orthorhombic Ti2ScN [Cmmm] by r²SCAN => bulk elastic modulus 126 GPa
orthorhombic PbCd3Ho [Cmmm] by Meep, on r2SCAN => wire-grid polarisation extinction ratio for 193 nm light 6.9 dB, TM transmittance of the wire-grid polarizer at 193 nm 25 %